Computed values

Sc6As2Te3Se (space group P-1), Cl-on-Te substitution (ClTe) (site 1 of 2), 1 in 9; HSE06 hybrid DFT; DOS within ~0.4 eV of EF: 0.382 states/eV per atom
Sn2Ag2Ca (space group Fmmm); r2SCAN meta-GGA; DOS within ~0.4 eV of EF: 0.364 states/eV per atom
Al5CuTi6 (space group Cmmm), Mo-on-Ti substitution (MoTi) (next to 6 Al, 2 Cu and 4 Ti), 1 in 18; r2SCAN meta-GGA; DOS within ~0.4 eV of EF: 0.800 states/eV per atom
Al2Ru3Nb (space group P4/mmm), neutral vacancy on the Al sublattice (VAl), 24-atom cell; r2SCAN+SOC; DOS within ~0.4 eV of EF: 0.571 states/eV per atom
Fe2TiSr3O9 (space group P-3m1), neutral vacancy on the Sr sublattice (VSr) (site 2 of 2), 45-atom cell; mTASK; DOS within ~0.4 eV of EF: 0.165 states/eV per atom; spin polarisation in the vicinity of the Fermi level: 11.28 %; total spin magnetic moment of the cell: 22.04 μB; highest spin magnetic moment among all atomic sites: 4.003 μB
SrZnGa2Sn (space group Imm2), neutral Ga vacancy (5-fold site), 25-atom cell; HSE06 hybrid DFT; DOS within ~0.4 eV of EF: 0.247 states/eV per atom
Ti3ZrC2 (space group P-3m1), N-on-C substitution (NC) (next to 6 Ti), 1 in 12; HISS; DOS within ~0.4 eV of EF: 0.490 states/eV per atom
SnZrHf2Se8 (space group P2/m), neutral Sn-on-Hf antisite (SnHf) (site 2 of 2), 24-atom cell; HSE06+D3(BJ); DOS within ~0.4 eV of EF: 0.143 states/eV per atom